DFT results

1. indium gallium selenide (In2GaSe4) (P3m1), freestanding sheet, 2 layers thick: optB88-vdW (remark: doubtful) cleavage energy Ecl 0.29 J/m²
2. Ge4S4Te3Se, freestanding sheet: DFT-LDA (remark: doubtful) E_vac − EF 4.88 eV
3. Ge3Si3N8 (P-6), Si-site Sb, on 1 of 6 sublattice sites: DFT (PBEsol) (remark: doubtful) total magnetic moment per cell 0.500 μB, largest atomic spin magnetic moment 0.082 μB
4. Bi2Te3, Sb substituting for Te (6-fold site) in a sheet, 1 in 21: DFT (PBE) E_vac − EF 5.27 eV